Computed values

MgCd2SnO4 (Imm2), at 20 GPa
functional: BEEF-vdW
density of states within about 0.2 eV of the Fermi level: 0.117 states/eV per atom

Al1 Ga1 V4 (Cmmm)
functional: PET-OMat-S (machine-learned potential)
formation energy: -0.19 eV per atom

Co1 Pd2 Pt1 Si5 (P3m1)
functional: HSEsol+SOC
volume: 14.8 Å³ per atom

Ni1 Ti4 (I4/m)
functional: EAM (force field)
volume: 16.4 Å³ per atom

Cd4 Hf1 Ir5 (P4/mmm)
functional: r2SCAN
mean distance to the nearest neighbour: 2.769 Å
lattice constant a: 3.257 Å
mean distance from the Cd site to its 8 nearest neighbours: 2.804 Å

Mn2CoSn (F-43m), at 15 GPa
functional: PBEsol
density of states within about 0.2 eV of the Fermi level: 0.965 states/eV per atom
mean Fermi velocity: 1.061 10⁵ m/s
spin polarisation near the Fermi level: 95.23 %
largest spin moment on one atom: 2.632 μB

CaPdAgSn2 (F222), F222 order
functional: SevenNet-l3i5 (machine-learned potential)
highest zone-centre vibration of the computed cell: 189.5 cm⁻¹
energy relative to the I-4m2 order: -8.025 meV/atom

Au2 Ca2 Mg1 (Immm)
functional: PBEsol
lowest optical phonon at the zone centre (negative if imaginary): 55.91 cm⁻¹

Ca2TiSnPN3 (Pm), -1.2% biaxial strain in the (001) plane
functional: HSE06
volume: 14.6 Å³ per atom

ZnNb2Se6 (C2/m)
functional: rVV10
volume: 23.6 Å³ per atom

In2 N2 O1 S1 Zn2 (Pm)
functional: r2SCAN
formation energy: -0.60 eV per atom

Co1 Ga1 Mn4 (C2/m)
functional: optPBE-vdW
remark: doubtful
magnetic moment: 0.43 μB per atom